Simulation summary

Ca2Ni2Sn (space group C2/c, No. 15) was studied in r2SCAN, where its nearest-neighbour spacing d(Ni–Ni) equals 2.42 Å, its Ni–Sn nearest-neighbor distance equals 2.61 Å and its Ca–Ni nearest-neighbor distance equals 2.99 Å.
Zn2Ga10Sn (space group Fmmm, No. 69) was studied in r2SCAN, where its 3d-projected local density of states at the Fermi level per eV per zinc atom equals 0.012, its 4s-projected local density of states at the Fermi level per eV per gallium atom equals 0.11, its 4p-projected local density of states at the Fermi level per eV per gallium atom equals 0.28, its 5s-projected local density of states at the Fermi level per eV per tin atom equals 0.090 and its 5p-projected local density of states at the Fermi level per eV per tin atom equals 0.40.
Within r2SCAN, La4MgGe2 (space group Cc, No. 9) is found to have a plasma frequency ω_p of 1.00 eV, a root-mean-square Fermi velocity of 1.31 ×10⁵ m/s, a ρ·λ of 70.5 ×10⁻¹⁶ Ω m², a ħω_p,min of 0.96 eV, an ω_p,max of 1.04 eV and a best-axis ρλ of 66.5 ×10⁻¹⁶ Ω m².
Within r2SCAN+U+rVV10, RbWBr6 (space group C2/c, No. 15) is found to have an energy above the convex hull of 2 meV per atom and a crystal density of 5.04 g/cm^3.
Pt2GaSi2 (space group P6_3/mmc, No. 194) was studied in r2SCAN, where its n(Si 3p) per atom summed over filled states equals 2.6 and its mean energy of the filled silicon 3p states measured from the Fermi level equals -4.88 eV.
Within r2SCAN, NbO2 (space group I4_1/a, No. 88) is found to have a B/G ratio of 2.58, a compressional wave velocity of 7.68 km/s, a S-wave velocity V_S of 3.88 km/s, an average speed of sound of 4.35 km/s, a Debye temperature T_D of 570 K and a minimum lattice thermal conductivity of 1.7 W/m·K. When NbO2 (tetragonal, I41/a) is measured, the longitudinal speed of sound is 7.877 km/s (298 K, Hill average from single-crystal constants, ultrasonic pulse), the transverse speed of sound is 4.069 km/s (298 K, Hill average from single-crystal constants, ultrasonic pulse) and the Debye temperature is 597.1 K (298 K, from elastic constants, Hill average from single-crystal constants, ultrasonic pulse).
Rb2NpI4Br2 (space group C2/m, No. 12) was studied in r2SCAN+rVV10, where its effective mass of holes at 17° to the bc-plane normal equals 1.3 m0, its m_h* (∥ b) equals 1.5 m0 and its hole effective mass at 17° from the c axis equals 5.9 m0.
Within r2SCAN, Y2Ru5B4 (space group Fmmm, No. 69) is found to have an intensity reflection coefficient at 450 nm of 43 %, an intensity reflection coefficient at 550 nm of 42 %, an intensity reflection coefficient at 633 nm of 45 % and an intensity reflection coefficient at 650 nm of 47 %.
CaNiPdP2 (space group I-4m2) was studied in r2SCAN, where its nearest-neighbour spacing d(P–P) equals 2.23 Å, its Ni–P nearest-neighbor distance equals 2.38 Å, its Pd–P nearest-neighbor distance equals 2.38 Å and its Ca–P nearest-neighbor distance equals 3.06 Å.
Er2H2I3Cl (space group P3m1, No. 156) was studied in r2SCAN+rVV10, where its m*_DOS (electrons) equals 4.1 m0, its conduction-band effective DOS at 300 K equals 2e+20 per cm³, its energy separation between the two lowest conduction bands equals 0.29 eV, its effective mass of holes equals 1.3 m0, its m_h* (DOS) equals 3.1 m0 and its effective density of states in the valence band at 300 K equals 1.3e+20 per cm³.
Mn2TiGa (space group P4/mmm, No. 123) was studied in r2SCAN, where its V_zz at the Mn nucleus equals -3.12 ×10²¹ V/m², its Mn-site field-gradient asymmetry parameter equals 0.06, its absolute value of eQV_zz/h at the manganese nucleus equals 24.9 MHz, its highest pure quadrupole resonance frequency of manganese equals 7.47 MHz, its V_zz at the Ti nucleus equals -1.82 ×10²¹ V/m² and its Ti-site field-gradient asymmetry parameter equals 0.00.
Within r2SCAN, Nb2Te3 (space group P21/m) is found to have an interband part of Im ε(ω) at a photon energy of 0.5 eV of 38, an interband part of Im ε(ω) at a photon energy of 0.75 eV of 22, an interband part of Im ε(ω) at a photon energy of 1 eV of 15, an interband part of Im ε(ω) at a photon energy of 1.25 eV of 11, an interband part of Im ε(ω) at a photon energy of 1.5 eV of 12 and an interband part of Im ε(ω) at a photon energy of 2 eV of 13.
AgAu5Zn3 (space group P63/mcm) was studied in r2SCAN, where its interband part of Im ε(ω) at a photon energy of 3 eV equals 6.5 and its interband part of Im ε(ω) at a photon energy of 5 eV equals 4.0.
GaCrF5 (space group C2/c) was studied in HSE06, where its computed bandgap energy equals 3.64 eV.
Within r2SCAN, Cs2LiCr(CN)6 (space group Fm-3m, No. 225) is found to have a computed direct gap E_g^dir of 2.88 eV.
LiBa2As2 (space group C2/m, No. 12) was studied in r2SCAN+rVV10, where its electron band mass equals 0.56 m0.